DFT results

At the ωB97M-V//ωB97X-D3(BJ) level, the electron-impact fragmentation of SiF4(NH3) gas into the anion SiF4⁻ and the cation NH3⁺ (remark: not checked against measurements) shows a thermochemical threshold energy at 0 K of 10.80 eV.
At the HSE06 on r2SCAN geometries level, a Ga atom (bonded to 5 O; 2.66 Å from the defect) at an O vacancy holding one H (charge -1; as H on metal; the missing O was bonded to 1 In, 2 Ga and 1 Zn; nearest metals Ga at 1.3 Å, In at 1.7 Å, Zn at 2.7 Å, Ga at 3.1 Å and Zn at 3.3 Å) in amorphous In-Ga-Zn oxide (In:Ga:Zn = 2:1:3) (remark: such values missed their lab check; a learned potential made the glass; metals trap two of the electrons, and in HSE06 such forms are almost never as stable as charge +1) shows a quadrupole coupling C_Q of ⁷¹Ga of 26.0 MHz.
According to scalar-relativistic Hartree-Fock, a pair of neutral Mg and Mo atoms in vacuum (pair energy minus the sum of the isolated-atom energies, lowest state found) (remark: not checked against measurements) has an interaction energy (1.8 Å apart) of 6.588 eV, an interaction energy (2 Å apart) of 3.646 eV, an interaction energy (2.2 Å apart) of 2.002 eV, an interaction energy (2.4 Å apart) of 1.055 eV, an interaction energy (2.6 Å apart) of 0.519 eV and an interaction energy (2.8 Å apart) of 0.229 eV.
According to harmonic transition-state theory on RPBE//rev-vdW-DF2, the decomposition CH2CHCHCCH2* → CH2CCHCCH2* + H* over Si-terminated PtSi(011), indexed with b < a < c has a log10 of the forward rate constant in s⁻¹ (200 °C) of -7.1, a log10 of the forward rate constant in s⁻¹ (300 °C) of -3.6, a log10 of the forward rate constant in s⁻¹ (400 °C) of -1.2, a log10 of the backward rate constant in s⁻¹ (300 °C, per site at unit coverages) of 2.4 and a log10 of the reaction probability per collision from the gas (300 °C) of -5.5.
According to ωB97M-V//ωB97X-D3(BJ), gaseous O3 (name: ozone) (remark: spin-contaminated) has a O 2p share of the orbital emptied by vertical ionization of 97 % and a root-mean-square radius of the orbital emptied by vertical ionization of 1.0 Å.
At the scalar-relativistic CCSD(T) level, a pair of neutral In and Lu atoms in vacuum (vs. E_cm, classical scattering on the repulsive part of V(r), lowest state found) (remark: not checked against measurements) shows a momentum-transfer cross section (at 100 eV) of 5.44 Å².
According to rev-vdW-DF2, adsorbed CH3CH(CH3)NCH2 on Al/Ni-terminated NiAl(110) (remark: this method missed its lab check) has an adsorption energy (negative if bound) of -1.23 eV and a formation energy (against CH4(g), NH3(g) and H2(g)) of 2.94 eV.
At the CCSD(T)//PBE0-D3(BJ) level, the gas-phase reaction W(CO)5(thf) → W(CO)5 + THF (thf: tetrahydrofuran) shows a bond dissociation enthalpy at 298 K of 124.7 kJ/mol.
According to PBEsol, randomly placed Ta vacancies in tantalum nitride TaN (Fm-3m) (5.8 defects per 100 lattice sites, i.e. 12% of the Ta sublattice) (remark: the perfect host distorts too) has a density of states at the Fermi level of 0.29 states/(eV atom).
According to rev-vdW-DF2, Ti(CH2)(CH3) adsorbed on Al-terminated Al3Ti(110) has a shortest bond from adsorbate Ti to surface Ti of 2.51 Å, a shortest bond from adsorbate Ti to surface Al of 2.70 Å, a shortest bond from adsorbate C to surface Al of 2.11 Å, a longest Ti-C bond length within the adsorbate of 2.25 Å, a longest C-H bond length within the adsorbate of 1.13 Å and a Ti-H bond length within the adsorbate of 2.08 Å.
According to PBEsol, vacancy-compensated Y-doped Pca2₁ Hf0.5Zr0.5O2, Y on 6.25% of cation sites and vacancies on 1.56% of O sites ((001) layer under equibiaxial strain of -1%, one Hf15Zr15Y2O63 special quasi-random cell, domain-wall-free switching through Pbcm with oxygen displaced across the cation layers) (remark: the same calculation in r2SCAN+rVV10 missed its lab check; real films switch at far lower fields) has an intrinsic coercive field from the path's steepest slope (forward) of 17.9 MV/cm and an intrinsic coercive field from the path's steepest slope (backward) of 17.5 MV/cm.
At the harmonic transition-state theory on rev-vdW-DF2 level, the reaction CN* → C* + N* on Ni/Si-terminated NiSi(010) (axes b < a < c) (remark: this method missed its lab check on barriers) shows a log10 of the forward rate constant in s⁻¹ (200 °C) of -6.0, a log10 of the forward rate constant in s⁻¹ (300 °C) of -2.7, a log10 of the forward rate constant in s⁻¹ (400 °C) of -0.4 and a log10 of the backward rate constant in s⁻¹ (300 °C, per site at unit coverages) of -6.6.